DFT results

* ordered Mg$_{0.25}$Zn$_{0.75}$O [P$\bar{4}$3m]: MACE-MPA-0 (machine-learned potential) volume 12.3 Å³ per atom
* Sr2ZnCd3Sn2Si2 [C2]: SG4 formation energy -0.28 eV per atom
* galena (lead(II) sulfide), -0.5% uniaxial strain along [110]: GGA-PBEsol energy relative to the unstrained cell 0.145 meV/atom, uniaxial stress, positive in tension -0.320 GPa
* Sr$_2$C$_3$ [Pnnm]: r²SCAN density 3.484 g/cm³, mean distance to the nearest neighbour 1.861 Å, lattice constant a 5.859 Å, lattice constant b 7.225 Å, lattice constant c 4.758 Å, mean distance from the Sr site to its 5 nearest neighbours 2.718 Å
* Al3P2Sb [I-4m2]: HSE06 calculated smallest direct gap 1.920 eV
* NaAcTe2 [P63/mmc]: r²SCAN density 5.457 g/cm³, mean distance to the nearest neighbour 3.354 Å, lattice constant a 4.742 Å, lattice constant c 15.79 Å, mean distance from the Na site to its 6 nearest neighbours 3.418 Å
* Ru$_3$WC$_4$ [R3m]: HSE06 density of states within about 0.2 eV of the Fermi level 0.328 states/eV per atom
* InSbTeO$_6$ [P312]: r²SCAN0 volume 16.3 Å³ per atom